Compound & Theory & Shortest distance to an Mg atom at the transition state of the lowest-barrier hop [Å] & Height above the topmost atom of the clean surface at the saddle point of the lowest-barrier hop [Å] & Adatom spin moment magnitude (Hirshfeld) at the lowest-barrier hopping saddle point [μB] \\
\hline
rhodium adatom on magnesium (0001) & r²SCAN+rVV10 & 2.38 & 1.40 & 0.00 \\